Computed values

MgCd2ZnSe4 (I-4), interstitial H / DFT-HSE06 / ε(+1/-1) − Ev: 1.81 eV / Ec − ε(+1/-1): 0.42 eV
orthorhombic strontium stannate (#62), Al(Sn) / r2SCAN with HSE06 band edges (remark: further charges may be stable) / number of singly occupied orbitals in the +2 charge state: 1 / number of singly occupied orbitals in the 0 charge state: 1 / number of singly occupied orbitals in the -1 charge state: 0.00